DFT results

When tungsten on Si sites in the tetragonal WSi2(110) / N-terminated TiN(111) coincidence interface (substituting on the most open Si site, one antisite atom per 0.71 nm², matched at 4:9 surface cells, rotated by 0.2°, TiN strained by 1.2% and 0.4%) is calculated with DFT (r2SCAN) (remark: not checked against measurements; an idealized interface, with no sites tried inside the TiN; the antisite atom relaxes over 1 Å off that site), the segregation energy relative to a substitutional site in bulk WSi2 (negative = favorable segregation) is -2.33 eV.
We ran DFT (r2SCAN) on As substituted for Si at the (211) twin boundary of C11b-type WSi2 (one solute atom per 0.85 nm²) (remark: not checked against measurements) and found that its segregation energy at the most stable site, relative to a substitutional site in bulk WSi2 (negative = favorable segregation) is -0.65 eV.